Calculated properties

| crystal | space group | functional | colour parameter L* | a* | b* value | metric chroma C*ab |
|---|---|---|---|---|---|---|
| Ge1 In1 N2 V4 | P6̄m2, No. 187 | r2SCAN | 75 | 0.00 | 2 | 2 |
| Ag1 Pt2 Sn1 | Fm3̄m, No. 225 | r2SCAN | 74 | 3 | 15 | 15 |
| Ag5 Ba4 Rh2 | P2/m, No. 10 | r2SCAN | 75 | -1 | 3 | 3 |
| N1 Nb1 Ti3 | C2/m, No. 12 | r2SCAN | 79 | 1 | 3 | 4 |
| bcc Li | - | r2SCAN | 99 | 0.00 | 0.00 | 0.00 |
| Mo5SiB2 | I4/mcm | r2SCAN | 79 | 4 | 7 | 8 |
| La2 Rh2 Sb1 | P4/mbm, No. 127 | r2SCAN | 76 | 1 | 2 | 2 |
| Ac1 Au1 Mg2 | Cmcm, No. 63 | r2SCAN | 85 | -4 | 3 | 5 |
| Au2 Pd3 Sn8 | Cmmm, No. 65 | r2SCAN | 86 | 1 | 9 | 9 |
| Ca3 Ga8 In3 | Immm, No. 71 | r2SCAN | 85 | 1 | -1 | 1 |
| As2 Ba3 P2 Zn2 | C2/m, No. 12 | r2SCAN+rVV10 | 68 | -1 | -3 | 3 |
| Cu4 Ge2 Sc1 Si2 Y2 | Immm, No. 71 | r2SCAN | 74 | 3 | 0.00 | 3 |
| Al2 Ni9 Ta1 | P4/mmm, No. 123 | r2SCAN | 83 | 2 | 4 | 4 |
| In3 Pd2 Pt1 Sc3 | P6̄2m, No. 189 | r2SCAN | 79 | 4 | 10 | 10 |
| Nb1 Rh6 Sc1 | P6̄m2, No. 187 | r2SCAN | 83 | -2 | -2 | 3 |
| Ni1 Pt2 Sc2 | Immm, No. 71 | r2SCAN | 78 | 2 | 6 | 6 |
| Au3 Cu7 Ga4 | C2/m, No. 12 | r2SCAN | 83 | 2 | 6 | 6 |
| Hf1 Ir4 La2 Si3 | P4̄m2, No. 115 | r2SCAN | 70 | 2 | -3 | 3 |
| Fe2 O6 Rh1 | P4₂/mnm, No. 136 | r2SCAN+U | 66 | 3 | 7 | 7 |
| AgSnSe2 | P4/mmm | r2SCAN | 69 | 1 | -12 | 12 |
| Hf1 Sb1 Sc1 | I4/mmm, No. 139 | r2SCAN | 71 | 7 | 5 | 9 |
| Al1 Mg3 Sr2 | R3̄m, No. 166 | r2SCAN | 86 | 2 | 12 | 12 |
| B2 Ir3 Pu1 | P6/mmm, No. 191 | r2SCAN | 73 | 2 | 0.00 | 2 |
| Mn5 V4 W1 | P4/mmm, No. 123 | r2SCAN | 75 | 1 | -1 | 1 |
| Ge1 In2 Pd8 | Immm, No. 71 | r2SCAN | 82 | 1 | 6 | 6 |
| Cu1 Pt1 Rh1 Zr1 | Pmmm, No. 47 | r2SCAN | 83 | -1 | 0.00 | 1 |
| Ba3SrAl8 | R3m | r2SCAN | 81 | 2 | 0.00 | 2 |
| CaZn6Ga6 | Immm | r2SCAN | 91 | 1 | -1 | 1 |
| Cr1 Ta2 W1 | Fm3̄m, No. 225 | r2SCAN | 78 | 0.00 | 0.00 | 1 |
| La1 Pd1 Sb1 | P6₃/mmc, No. 194 | r2SCAN+rVV10 | 72 | 7 | 5 | 8 |
| LaTcRhSi2 | I-4m2 | r2SCAN | 76 | -1 | 7 | 7 |
| Cu6 Ni1 Sr2 Zn1 | C2/m, No. 12 | r2SCAN | 82 | -1 | 0.00 | 1 |